Calculated properties

Calculations on In2Sn7 (P-31m, #162) with MACE-MPA-0 (machine-learned potential) yield a lowest optical phonon frequency at Γ (imaginary shown as negative) of 22.66 cm⁻¹. Calculations on AsFO (P2_1, #4) (initial structure: P21) with rev-vdW-DF2 yield an E_form of -1.70 eV/atom. Calculations on B2GaIn4P7 (Imm2, #44) with hybrid DFT (HSE06) yield a strong-absorption edge at α = 10 × 10⁴ cm⁻¹ of 2.729 eV, a power reflection coefficient at 589 nm of 31.12 %, a refractive index at 589 nm of 3.518, an imaginary refractive index (589 nm) of 0.128, a refractive index at 193 nm of 1.874 and an imaginary refractive index (193 nm) of 3.000. With hybrid DFT (HSE06), we obtain for PoSe2 (R-3m) a calculated minimum vertical band gap of 0.826 eV. With HSE06+D3(BJ), we obtain for Bi5S4SbTe5 (P3m1, #156) a calculated band gap of 0.59 eV. Calculations on AlFeH6Na (P312, #149) with DFT-PBEsol (remark: doubtful) yield a hole eff. mass (directional harmonic avg.) of 7.487 m_0. Calculations on Rb3TcO4 (I-42m) (-1% uniaxial strain along [100]) with HLE17 (remark: doubtful) yield a hole eff. mass (directional harmonic avg.) of 9.235 m_0. Calculations on MgZn2Se2Te (P3m1) with hybrid DFT (HSE06) yield an E_form of -0.91 eV/atom. With DFT (r2SCAN), we obtain for MgZn3S3Te (P3m1) a unit cell dimension a of 3.993 Å, a length of lattice vector c of 26.07 Å, a mass density of 4.099 g/cm³, a nearest-neighbor distance averaged over all atoms of 2.383 Å, a minimum first-shell coordination distance d_min of S of 2.320 Å and a largest S–ligand distance in the first coordination shell of 2.457 Å. With SevenNet-0 (machine-learned potential), we obtain for Cu3TaTi3 (R3m, #160) a VRH shear modulus G of 12.76 GPa, a VRH Young's modulus of 37.02 GPa, an elastic stiffness c11 of 135.7 GPa, an elastic stiffness c12 of 110.0 GPa, an elastic stiffness c13 of 112.3 GPa and an elastic stiffness c33 of 192.3 GPa. Calculations on CdHg3MgSe5 (C222, #21) with TM (remark: doubtful: it includes the strain energy of another functional's geometry) yield an energy per atom referenced to the Imm2 atomic arrangement of 0.762 meV atom⁻¹. Calculations on SiC2N4 (Pn-3m) (+1% biaxial strain in the (001) plane) with vdW-DF2 yield a calculated band gap of 3.68 eV. Calculations on S6SnV2 (C2/m, #12) (ferromagnetic) with DFT (LDA) (remark: doubtful: the result may owe much to the strain of another method's geometry) yield a DOS within ~0.4 eV of EF of 0.611 states/eV per atom. With PBE+U, we obtain for Ba2O9SrV3 (P1, #1) an E_form of -2.90 eV/atom. With PET-MAD-S 1.6 (machine-learned potential), we obtain for Mg2O6SbY (R3, #146) (under +2.4% shear between [0001] and [1-100]) an E_strained − E_unstrained of 1.848 meV atom⁻¹ and a stress in shear of 2.106 GPa. Calculations on AsCu2K4Sb (Amm2, #38) (-2% uniaxial strain parallel to [100]) with DFT (LDA) yield a hole eff. mass (directional harmonic avg.) of 1.413 m_0.